Computed values

PaUO4 (I41/amd, tetragonal) / r2SCAN+U / absolute local spin moment on Pa including SOC 0.29 μB / absolute local spin moment on U including SOC 2.03 μB / total spin magnetic moment with spin-orbit coupling 2.80 μB per formula unit